Simulation summary

Sr2Co2CuO5 in Amm2; DFT (r2SCAN); ρ_calc: 5.499 g/cm³; mean nearest-neighbour distance: 2.044 Å; unit-cell edge length a: 3.495 Å; unit cell dimension b: 3.867 Å; cell length c: 19.51 Å; ⟨d⟩ from the Sr site to its 8 NNs: 2.627 Å
HgCu8 in I4/mmm; SevenNet-l3i5 (machine-learned potential); bulk elastic modulus: 128 GPa
TiAg in Fd-3m; DFT (r2SCAN); DOS within ~0.4 eV of E_F: 0.944 states/eV per atom; spin polarization ratio near the Fermi energy: 19.87 %; energy per atom referenced to the R-3m atomic arrangement: 36.09 meV/atom
GaAl4P4As in R3m, under +1.2% shear between [0001] and [11-20]; DFT (r2SCAN) (remark: doubtful); conduction-band effective mass: 0.33 m₀
KVCl6 in F-43m; DFT (r2SCAN); atomic volume: 28.2 A^3/atom
HgSnS in Cmcm; DFT-LDA; DOS within ~0.2 eV of E_F: 0.095 states/eV per atom
Zr4NiGaN2 in P-6m2; MACE-MPA-0 (machine-learned potential); atomic volume: 15.5 A^3/atom
Ag4Hf2Se5S in Pm; PET-OMat-S (machine-learned potential); formation enthalpy: -0.69 eV/atom